Simulation summary

At the PET-OMAD-S (machine-learned potential) level, Mg3SnSi2N6 in P31m shows a volume of 11.8 Å³/atom.
At the GFN1-xTB (tight binding) level, Al5As4Sb in Cm shows a volume of 22.3 Å³/atom.
At the GGA-PBEsol level, SnSiO4 in Cmmm (+1% (001) biaxial strain) shows a volume of 10.1 Å³/atom.
According to GGA-PBEsol, NbWMoSi6 in Fmm2 has a volume of 13.7 Å³/atom.